First-principles data

Within r²SCAN+rVV10, C22H20N6O10Zn [P-1, triclinic] is found to have a mean Bader basin volume (Zn) of 9.1 Å³, a mean Bader basin volume (C) of 8.9 Å³, a mean Bader basin volume (O) of 16.8 Å³, a mean Bader basin volume (N) of 13.7 Å³ and a mean Bader basin volume (H) of 4.4 Å³.
SrTe2F11 [Ibam] was studied in r²SCAN, where its electrons per atom (filled shells, Te 5s) equals 1.5, its band centre from the valence band top (filled shells, Te 5s) equals -8.42 eV, its electrons per atom (filled shells, Te 5p) equals 1.3, its band centre from the valence band top (filled shells, Te 5p) equals -6.27 eV, its electrons per atom (filled shells, F 2p) equals 5.6 and its band centre from the valence band top (filled shells, F 2p) equals -4.05 eV.